r²SCAN gives a near-interface oxygen interstitial in SiO₂/4H-SiC(112̄0) (0.0 Å into the amorphous SiO2 from interface 1, bonded to 3 Si at charge +2, bonded to 2 Si at charge -2) (remark: one site in one model; a metastable level in HSE06; includes a wider rearrangement of the stack; the defect moves or rebonds away from this site; its depth differs with its charge; the same calculation in HSE06 missed its lab check) a Fermi level above the 4H-SiC VBM at which charge states +2 and +1 have equal formation energy of 0.91 eV and a Fermi level above the 4H-SiC VBM at which charge states +1 and 0 have equal formation energy of 0.49 eV.